Computed values

Zn3Cd3S2SeTe3 [Cm] | revPBE0 (remark: doubtful: it includes the strain energy of another functional's geometry) | energy of mixing from Cd6S2SeTe3 and Zn6S2SeTe3 in the Cm structure 2.386 meV/atom